compound; symmetry; system; theory; result
Rh2FeSn; I4/mmm; -; DFT-PBE; "calculated density 10.36 g/cm^3; decomposition energy (negative if stable) -25 meV per atom; cohesive energy 5.17 eV per atom; N(EF) 0.58 per eV per atom"
scheelite-type calcium molybdenum oxide; -; -; DFT-PBEsol; magnetic moment 0.00 μB/atom
C2 N1 V4; Pnma; -; DFT-r2SCAN; "calculated density 5.85 g/cm^3; decomposition energy (negative if stable) 100 meV per atom; cohesive energy 6.28 eV per atom; N(EF) 0.47 per eV per atom"
V4MoGaC4; P-6m2; no spin; DFT-r2SCAN; "calculated density 6.66 g/cm^3; cohesive energy 6.27 eV per atom; N(EF) 0.355 per eV per atom"